First-principles data

r2SCAN run on amorphous In-Zn oxide (In:Zn = 1:3), In atom (neighbours O at 2.11, 2.14, 2.16, 2.17 and 2.30 Å; nearest metal Zn at 3.02 Å; 2.6 Å from the defect) at an O vacancy (charge +1; the missing O was bonded to 1 In and 3 Zn; nearest metals Zn at 1.9 Å, Zn at 2.0 Å, Zn at 2.4 Å, In at 2.6 Å and Zn at 3.1 Å) (remark: a learned potential made the glass; it may ionize in a larger cell; this form is never the stable one in HSE06) finished: s-orbital spin population in the atom's PAW sphere = 0.004 electrons, l = 1 projected spin population in the atom's PAW augmentation sphere = 0.001 electrons, d contribution to the atomic spin moment inside the PAW sphere = 0.002 electrons
r2SCAN run on missing O atom near the interface of amorphous HfO₂ with amorphous InGa₃Zn₂O₈, interface 1, depth 4.1 Å into a-InGa₃Zn₂O₈, CN(Ga) = 1, CN(In) = 2 (remark: one site in one model; one charge is only metastable; the glass itself may hold the carrier; the same calculation in HSE06 missed its lab check) finished: (+1/0) charge transition level above the VBM of amorphous InGa₃Zn₂O₈ = 1.85 eV
r2SCAN-D4//ωB97X-D3(BJ) run on gas-phase dissociative ionization e⁻ + Hf(SiH3)(OMe)3 → Hf(SiH3)(OMe)2 + OCH3⁺ (rearranged) + 2 e⁻ (remark: not checked against measurements) finished: thermodynamic threshold energy at 0 K = 12.68 eV
RPBE//rev-vdW-DF2 run on the reaction Al(Me-amd)(CH3)* → Al(CH3)* + Me-amd* on Ni(111), Me-amd: N,N'-dimethylacetamidinate finished: Ea from the adsorbed reactant = 0.32 eV